We ran HSE on Ag5Pd4 (No. 71) (under biaxial strain of +1.5% in the (100) plane) and found that its theoretical energy band gap is 0.0 eV.